* Au4AgSn3 (Pmm2), -1% uniaxial strain along [001]: HSE volume 22.2 Å³ per atom